First-principles data

formula & system & method & remark & C_Q(⁶⁷Zn) [MHz] & asymmetry parameter η of the electric field gradient tensor \\
\hline
low-density a-InGaZnO$_{4}$ model with ρ = 5.24 g·cm⁻³ & Zn atom (bonded to 4 O at 1.89 to 2.02 Å), pristine, quenched model 3 & r2SCAN meta-GGA & such values missed their lab check; a learned potential made the glass & 22.1 & 0.73 \\